a free-standing (011) film of 12 cation layers cut from polar orthorhombic (Pca21) HfO2, polar axis c, with 1 × (OH⁻ added on the positive face and H⁺ added on the negative face) per 37 Å² cell
functional: one-shot HSE06 on r2SCAN+rVV10 orbitals and geometries
remark: not checked against measurements; sensitive to the arrangement of H; the k-mesh can miss a band edge
electron affinity (from the bulk band edge, polarization's positive face): 2.06 eV
electron affinity (from the bulk band edge, polarization's negative face): 0.57 eV